Simulation summary

According to HSE06 hybrid DFT, ordered WSe1.5Te0.5 [P-6m2] (P3m1 ordering, 15% unlike pairs) (remark: doubtful: it includes the strain energy of another functional's geometry) has an energy relative to the P3m1 ordering with 6% unlike pairs of 1.121 meV/atom.